Simulation summary

When KGeVCl6 (P312) is calculated with DFT-PBEsol, the single-crystal elastic constant C44 is 7.41 GPa, the largest on-site spin moment is 1.867 μ_B, the Hill-averaged Poisson ratio is 0.315, the polycrystalline P-wave velocity is 3.311 km s⁻¹, the polycrystalline transverse sound velocity is 1.722 km s⁻¹ and the Debye characteristic temperature from elastic data is 190.0 K.